DFT results

Calculations on Ru on Al's site at the intrinsic stacking fault on (111) in Al (space group Fm-3m) (relative to its site in the bulk) with PBEsol on rescaled r2SCAN geometries (VASP) (remark: not checked against measurements; the reference site may not be converged) yield an E_site at d = 1.2 Å from the fault center (hexagonal layer) of 0.108 eV, an E_site at d = 3.5 Å from the fault center (cubic layer) of 0.142 eV and an E_site at d = 5.8 Å from the fault center (cubic layer) of -0.085 eV. With r²SCAN, we obtain for interstitial F at the 90° Shockley partial in Si (space group Fd-3m) (Burgers vector 1/6⟨112⟩, line along ⟨110⟩, glide plane (111), core structure: glide set, with the double-period reconstruction, one defect per 15.4 Å of line) (remark: this method missed its lab check) a dislocation binding energy of the defect with charge +1, positive if attractive of 0.85 eV and a dislocation binding energy of the defect with charge -1, positive if attractive of 1.12 eV. Calculations on the etch step (*Ge)(*GeH)2GeH + H2O(g) + H2O(g) → (*Ge)(*GeH)GeH(OH) + *GeH2 + H2O(g) (H2O breaking the Ge-Ge chain bond, with a second H2O as the proton's relay) on H-terminated Ge(110) (one H per surface Ge atom) (simulation box with 1.36 nm² in-plane area) with HSE06-D3(BJ)//r2SCAN+rVV10 (remark: r2SCAN+rVV10 missed its lab check on barriers) yield an Ea (from the adsorbed state) of 2.11 eV, a TS energy relative to isolated reactants of 1.62 eV and an activation energy of the reverse reaction starting from the adsorbed products of 0.87 eV. Calculations on dissociative ionization of gas-phase ClO2F by electron impact to give ClOF⁺ + O + 2e⁻ with PBE0-D3(BJ)//ωB97X-D3(BJ) (remark: not checked against measurements) yield a thermodynamic energy threshold E_thr at 0 K of 13.70 eV. With r2SCAN+rVV10, we obtain for Sb_2 cluster on α-cristobalite SiO2(101) functionalized with F at 4.9 per nm² (energetically preferred flat adsorption geometry) a minimum Sb-Sb interatomic distance in the cluster of 2.48 Å, a shortest distance to a surface O atom of 3.62 Å, an overall charge state of the cluster from Bader charge analysis of 0.07 e, a Σm_Hirshfeld over the cluster atoms (spin only) of 0.0 μ_B and an E_adh, frozen free-cluster reference (positive = bound) of 0.27 eV. Calculations on Na at the In position in cubic In2O3 (charge -1, spin 1/2, on the In site with 6 O at a mean 2.18 Å, about C1 symmetry, nucleus: In with 6 O at 2.12 to 2.22 Å, 2.16 Å from the atom with the most spin) with HSE06 (remark: this charge is never the stable one) yield a CQ(¹¹⁵In) of -96.1 MHz, a η of 0.73, a site spin magnetisation (Voronoi-cell integration) of -0.008 electrons, an atomic s spin population ρs (PAW sphere) of -0.004 electrons, a spin-up minus spin-down p occupation in the atom's PAW sphere of -0.007 electrons and a Nd↑ − Nd↓ in the atom's PAW sphere of -0.001 electrons. Calculations on a Ga atom (bonded to 6 O; to 4 O without the defect; 2.44 Å from the defect) at interstitial H (charge -1; as a hydroxyl; nearest metals Ga at 2.4 Å, Ga at 2.4 Å, Ga at 2.5 Å, In at 2.7 Å and In at 2.9 Å) in amorphous InGaZnO_x (In/Ga/Zn molar ratio 1/4/1) with HSE06 on r2SCAN geometries (remark: such values missed their lab check; a learned potential made the glass; metals trap two of the electrons, and in HSE06 such forms are almost never as stable as charge +1; includes a lasting rearrangement of the glass) yield a C_Q (e²qQ/h) of ⁷¹Ga of 20.7 MHz. With a collision-limit estimate on r2SCAN-D4//PBE0-D3(BJ), we obtain for the gas-phase reaction Ir(allyl)(chd) → Ir(chd) + allyl (chd: 1,3-cyclohexadiene) (remark: not checked against measurements) an upper bound on log10(k∞/s⁻¹) at 200 °C of -21.7, an upper bound on log10(k∞/s⁻¹) at 300 °C of -14.4 and an upper bound on log10(k∞/s⁻¹) at 400 °C of -9.3. With r2SCAN ΔSCF, we obtain for Al at the Hf position neighboring Al at the Hf position in m-HfO2 (charge 0, atom: O with 1 O at 1.48 Å, 1 Al at 1.86 Å and 1 Hf at 2.36 Å, 1.9 Å from the defect) (remark: such values missed their lab check) an O 1s core-level shift relative to the same site in the perfect crystal of 1.97 eV, an O 1s binding energy minus its site-averaged value in the defect-free lattice of 2.21 eV, an initial-state component of the oxygen 1s XPS chemical shift, referenced to the same crystallographic site in the defect-free host of 1.80 eV and a final-state contribution to the O 1s core-level shift relative to the same site in the perfect crystal of 0.17 eV. Calculations on ZrO2 (polar orthorhombic Pca2₁) doped with Y on 12.5% of the cation sublattice and charge-balanced by vacancies on 3.12% of O sites (σ = 0, single SQS configuration, Zr28Y4O62) with LDA (remark: a more distorted form of the stress-free polar phase is lower) yield a ⟨ε^S⟩, static relative permittivity of 28.2, an average ion-clamped dielectric constant ε∞ of 5.27, an εaa(0) at fixed strain, a being the long axis of 20.6, a b-axis static k value at fixed strain of 25.6 and an ε33^S (static, polar axis c) of 38.3. With r2SCAN + Boltzmann transport (3- and 4-phonon scattering), we obtain for cubic GaAs (remark: only informally compared with measurements) an isotopically pure lattice thermal conductivity at 300 K of 43.6 W/m-K. With HSE06 on r2SCAN geometries (VASP), we obtain for Si occupying the C lattice site at a (4,4)-type quadruple Shockley fault lying in the (0001) plane of SiC (space group P63mc) (polytype 4H, Zhdanov sequence running towards the Si face, q = 0, referenced to its cubic (k) site in the bulk) (remark: not checked against measurements) an E_seg (hexagonal stacking, 0.9 Å from the fault midplane toward the cation face) of 0.031 eV and a site energy at 1.6 Å from the fault center toward the anion face (cubic stacking) of 0.008 eV. Calculations on the Cl–Xe pair (neutral atoms, isolated) (most stable electronic state found, E = 0 for the dissociated atoms) with scalar-relativistic ωB97M-V (remark: not checked against measurements) yield an interatomic potential energy U(r) at r = 2 Å of 4.201 eV, an interatomic potential energy U(r) at r = 2.2 Å of 1.784 eV, an interatomic potential energy U(r) at r = 2.4 Å of 0.642 eV, an interatomic potential energy U(r) at r = 2.6 Å of 0.149 eV and an interatomic potential energy U(r) at r = 2.8 Å of -0.035 eV. Calculations on the aqueous cleavage of the Si-O bond of SiH(OH)2-OSiH3 (a cluster model of hydrogen silsesquioxane) by OH⁻ (3 further explicit waters, etchant at 1 mol/L, associative path) with DLPNO-CCSD(T)/CBS//B3LYP-D4 plus ωB97M-V/SMD solvation (remark: this method missed its lab check; the change with temperature is unreliable) yield a lg(k/s⁻¹) per bond from Eyring theory at 80 °C and c(etchant) = 1 mol/L of 4.8. Calculations on an O vacancy near the interface of monoclinic ZrO2(001) on amorphous SiO2 (interface 1, 1.5 Å deep in monoclinic ZrO2, 3 bonds to Zr) with r²SCAN (remark: one site in one model; the same calculation in HSE06 missed its lab check) yield an effective correlation energy U (negative for negative-U behavior), charge state 0 of 0.87 eV and an effective correlation energy U (negative for negative-U behavior), charge state -1 of 0.51 eV. With LDA, we obtain for layered hexagonal AlN alloyed with Zn and Zr (8.33% and 8.33% of the cation sublattice, respectively), flat layers imposed (σ = 0, single SQS configuration, Al40Zn4Zr4N48) (remark: not checked against measurements) an E − Ewz of 153.4 meV per formula unit. With r2SCAN on r2SCAN+rVV10 geometries, we obtain for adsorbed atomic O on clean β-Si3N4(0001) surface (coverage = 0.67/nm2) (remark: the surface is metastable, as it has a lower form; a bond of the surface opens) a vacuum level with the adsorbate relative to that of the adsorbate-free surface of -0.05 eV. Calculations on Ga migration by the vacancy mechanism in TiSi2 (space group Fddd) (on Si's site, paired with a vacancy of Si, axes a < b < c) with r²SCAN (remark: this method missed its lab check) yield an extrinsic diffusion activation energy (fixed vacancy concentration) of 0.52 eV. With r2SCAN+rVV10, we obtain for free-standing monolayer WS2 (2H) under 2% biaxial tension (remark: such values missed their lab check) an absolute VBM energy (vacuum level = 0) of -5.82 eV. Calculations on a Mo atom (in ClMoO2; bonded to 2 O and Cl, and to 2 W of the surface) of reacted MoO2Cl2 (split into ClMoO2 (on W) and Cl (on W)) on clean W(110) (coverage = 0.88/nm2) with r2SCAN on r2SCAN+rVV10 geometries (remark: other products may be lower) yield a Q_Bader of Mo (ground state) of 1.27 e, a Bader charge on Mo in the core-hole state, including the charge of the hole of 0.88 e and an adsorbate Bader electron gain in the core-hole state (overstates charge transfer) of 1.18. Calculations on the reaction AlH(N(CH3)2)2* → Al(N(CH3)2)2* + H* on Al-terminated γ-TiAl(110) with harmonic transition-state theory on rev-vdW-DF2 (remark: this method missed its lab check on barriers) yield a log10 of the forward rate coefficient in s⁻¹ at 200 °C of 12.0, a log10 of the forward rate coefficient in s⁻¹ at 300 °C of 12.4, a log10 of the forward rate coefficient in s⁻¹ at 400 °C of 12.6, a 300 °C reverse rate constant per site at unit coverages, log10(k/s⁻¹) of 8.6 and a log10 of the reaction probability per gas-surface collision at 300 °C of 0.0. With PW6B95-D3(BJ)//ωB97X-D3(BJ), we obtain for the gas-phase NbBr5 + CH3 abstraction product complex before separation into NbBr4 and CH3Br (calculated as a doublet) (remark: not checked against measurements) an enthalpy relative to the separated reactants at 298 K of -115.7 kJ/mol. With rev-vdW-DF2, we obtain for SiF3 adsorbate on Mo3Si(110), Si-terminated (remark: this method missed its lab check) a formation energy (gas-phase references: HF, SiH4, H2) of -4.60 eV. Calculations on a short-circuited SrRuO3/PbTiO3/SrRuO3 (001) capacitor with a tetragonal P4mm film and RuO2-terminated electrodes (ferroelectric thickness 17 cation layers, PbO terminal planes, -2% strain along both in-plane axes, cubic perovskite SrRuO3 contacts strained to match the film, abrupt interfaces, one domain, first layer next to the electrode that P points away from) with r2SCAN+rVV10 (remark: not checked against measurements) yield a plane-resolved DOS at E = EF in cation plane no. 1 of 0.092 per eV per cation, a plane-resolved DOS at E = EF in cation plane no. 2 of 0.013 per eV per cation, a plane-resolved DOS at E = EF in cation plane no. 3 of 0.0014 per eV per cation, a plane-resolved DOS at E = EF in cation plane no. 4 of 0.00024 per eV per cation, a plane-resolved DOS at E = EF in cation plane no. 5 of 1.4e-05 per eV per cation and a plane-resolved DOS at E = EF in cation plane no. 6 of 5e-06 per eV per cation. Calculations on CH3C(CH2)OH* → CH3C(CH)OH* + H* on Ni(111) with harmonic transition-state theory on rev-vdW-DF2 (remark: this method missed its lab check on barriers) yield a log10 of the forward rate coefficient in s⁻¹ at 200 °C of 8.4, a log10 of the forward rate coefficient in s⁻¹ at 300 °C of 9.2, a log10 of the forward rate coefficient in s⁻¹ at 400 °C of 9.8, a 300 °C reverse rate constant per site at unit coverages, log10(k/s⁻¹) of 6.6 and a log10 of the reaction probability per gas-surface collision at 300 °C of 0.0. With rev-vdW-DF2, we obtain for Rh(111) with adsorbed C6H6 (remark: some starts fell apart, so it may be short-lived) a d_min(C–Rh), adsorbate C to surface Rh of 2.17 Å and a longest C–C bond in the adsorbed species of 1.46 Å. With PBE0-D3(BJ), we obtain for the gas-phase reaction Sn(NMe2)3 → Sn(NMe2)2 + NMe2 a Sn-N bond length to the leaving ligand in the reactant of 2.069 Å, an overall Wiberg-Mayer bond order between the leaving ligand and the rest of the complex of 0.83, an inverse compliance constant of the breaking bond of 189 N/m, a net Bader charge on the leaving group in the reactant of -0.47 e and a vertical electronic dissociation energy (unrelaxed fragments) of 128 kJ/mol. With HISS, we obtain for interstitial oxygen near the interface of SiO2 on Si3N4 (1.9 Å into the amorphous SiO2 from interface 1, bonded to 2 Si at charge +2, bonded to 2 Si at charge -2, Fermi level at the VBM of amorphous Si3N4, against O2 molecules) (remark: one site in one model; includes a wider rearrangement of the stack; not checked against measurements) a formation energy for a defect charge of -2 of 4.72 eV. Calculations on an inhibitor layer of CF3C2H4SH (bound by CF3C2H4SH → C3H4SF3* + ½ H2) on clean Mo(110) (1.54 nm² of surface per supercell) with optB88-vdW//r2SCAN+rVV10 (remark: r2SCAN+rVV10 missed its lab check on layers' densities and losses; its electronic state is in doubt) yield a stepwise reaction energy per added molecule for a coverage increase from 3.9 to 4.6 molecules/nm² of -2.50 eV, a stepwise reaction energy per added molecule for a coverage increase from 4.6 to 5.2 molecules/nm² of -1.72 eV, a stepwise reaction energy per added molecule for a coverage increase from 5.2 to 5.9 molecules/nm² of -1.45 eV and a stepwise reaction energy per added molecule for a coverage increase from 5.9 to 6.5 molecules/nm² of 1.56 eV. Calculations on an O atom (bonded to 1 Ga and 2 Zn; 2.95 Å from the defect) at interstitial H (charge -1; as a hydroxyl; nearest metals Zn at 2.4 Å, Zn at 2.4 Å, Zn at 2.5 Å, Ga at 2.8 Å and In at 3.0 Å) in amorphous InGaZnO_x (In/Ga/Zn molar ratio 1/1/2) with r²SCAN (remark: not checked against measurements; a learned potential made the glass; it may ionize in a larger cell; metals trap two of the electrons, and in HSE06 such forms are almost never as stable as charge +1; without the cell's charged background, about 0.2 eV higher per unit of positive charge; with the core hole its sign may differ) yield an initial-state oxygen 1s core-electron binding energy minus its mean value in the film without defects of -0.54 eV and an initial-state ΔBE(O 1s) vs. the same atom without the defect of 0.14 eV. Calculations on the gas-phase reaction SnMe(NH2)3 → Sn(NH2)3 + Me with a collision-limit estimate on PBE0-D3(BJ) (remark: not checked against measurements) yield an upper bound on log10(k∞/s⁻¹) at 200 °C of -10.9, an upper bound on log10(k∞/s⁻¹) at 300 °C of -5.9 and an upper bound on log10(k∞/s⁻¹) at 400 °C of -2.3. With r2SCAN with a full core hole, we obtain for an O atom (neighbours Zn at 1.93 Å (which has 5 O), Zn at 1.96 Å (4 O), Zn at 2.13 Å (4 O), In at 2.36 Å (6 O)) in InGaZnO4 with an amorphous structure (quenched structure 8, no defects, broadening of 1 eV, energy axis shifted so the ZnO peak matches experiment) (remark: not checked against measurements; a learned potential made the glass) a peak absorption cross section at the oxygen K edge (1st peak out of 2) of 1.21 Mb and a cross section at the 2nd of 2 maxima in the O K-edge NEXAFS of 0.66 Mb.